Calculated properties

Formula  Space group  Functional  Result
Sn3In3La2  P4mm  r2SCAN  cell volume per atom 27.5 Å^3/atom
bismuth(III) azide  P-1  r2SCAN+rVV10  B0 26 GPa
Cs2TeSe3  P21/c  r2SCAN+rVV10  density ρ 4.31 g/cm^3; decomposition energy ΔEd (compound minus competing phases) 28 meV per atom; cohesive energy per atom 2.89 eV/atom
wurtz-stannite CdLi2GeO4  -  r2SCAN+rVV10  electron density-of-states effective mass 0.36 m₀; density of states effective mass of holes mdh 6.38 m₀; minimum interband spacing to the next-higher band over near-edge electron states 2.71 eV; smallest principal value of the conduction-band effective mass tensor 0.33 m₀; electron effective mass in the heaviest direction 0.40 m₀; energy separation between the CBM and the opposite-spin conduction band edge 0.00 eV
RhTlTe2  R-3m  r2SCAN+rVV10  B0 51 GPa
GaAuO2  P6_3/mmc  r2SCAN  heat of formation -1.33 eV/atom
PdLi8O6  R-3  HSE06  calculated energy band gap 3.51 eV
Cs2GeF6  Fm-3m  r2SCAN  magnetic moment 0.00 Bohr magnetons per atom
FeSi-type RuSi  P213  a model fitted to full electron-phonon transport (PBEsol, on bands fitted to HSE06's, with spin-orbit coupling)  optimal orientation-averaged n-type S²σ from a model fitted to full e-ph matrix elements 37 μW/(cm K²)
AlMg2AgS4  I-42m  r2SCAN+rVV10  magnetic moment 0.00 Bohr magnetons per atom
TaVO4  I41md  r2SCAN+U  calculated Kane energy EP of the lowest direct interband transition 0.26 eV; calculated energy of the absorption threshold above the fundamental gap 0.11 eV; Δn(589 nm) 0.265; index of refraction at 589 nm 2.26
In2GeSe  I-42d  r2SCAN+rVV10  r2SCAN-BTE κl ∥ a at 300 K 6.50 W/m-K; BTE-calculated b-direction phonon thermal conductivity κph at 300 K in r2SCAN 6.50 W/m-K; κL along c at 300 K (r2SCAN-BTE) 6.15 W/m-K; mean free path above which phonons carry half of the heat at 300 K (Boltzmann transport, r²SCAN) 118.8 nm; isotope-pure κph at T = 300 K, averaged over directions (BTE, r2SCAN) 6.44 W/m-K; τ_4ph⁻¹/τ_tot⁻¹ for heat-carrying modes (r2SCAN-BTE, T = 300 K) 19.0 %
ZnCd2CaSe4  I-4  Boltzmann equation in r2SCAN+rVV10  lattice thermal conductivity anisotropy ratio κ_max/κ_min at 300 K (BTE, r2SCAN) 1.29; worst-direction phonon thermal conductivity kph at 300 K (Boltzmann transport, r2SCAN) 1.63 W/m-K; mode-averaged phonon linewidth normalized by frequency at 300 K in r2SCAN with van der Waals corrections 2.4 %; orientation-averaged phonon thermal conductivity at 300 K from r²SCAN Boltzmann transport calculations 1.95 W/m-K
Ta3N  P6_322  r2SCAN  density ρ 15.68 g/cm^3; decomposition energy ΔEd (compound minus competing phases) 51 meV per atom; cohesive energy per atom 7.89 eV/atom; N(EF) 0.70 per eV per atom
AlZnAsSe  R3m  HSE06  calculated smallest valence-to-conduction band separation at the same k-point 2.42 eV
9R-barium manganese trioxide  R-3m  Boltzmann equation in r2SCAN+U  relative contribution of phonon coherences to the lattice thermal conductivity at 300 K (BTE, r2SCAN+U) 5.00 %; mean fractional linewidth ⟨Γ/ω⟩ at T = 300 K from the r2SCAN+U phonon Boltzmann equation 1.45 %